Calculated properties

Al6VTa in Cmmm, #65 by PET-OMAD-S (machine-learned potential) -> formation energy -0.28 eV/atom
MgSc3B8 in P6/mmm by PET-OMAD-S (machine-learned potential) -> formation energy -0.70 eV/atom
WMo3 in P4/mmm by DFT-PBEsol -> volume 15.4 Å³/atom
SiGe in P-3m1, #164 by DFT-PBEsol -> bulk modulus 81 GPa
Zn2MgS2Te in P3m1, #156 by DFT-HSE06 -> calculated band gap 1.51 eV
AlB2N2P in P3m1, #156 by LAK -> formation energy -0.67 eV/atom
TaWGe2Si2 in P4/mmm, #123 by DFT-PBE -> volume 15.0 Å³/atom
rock-salt lanthanum monophosphide in Fm-3m, #225, P = 4 GPa by DFT-r2SCAN (remark: without LO-TO splitting) -> highest zone-center phonon 172 cm-1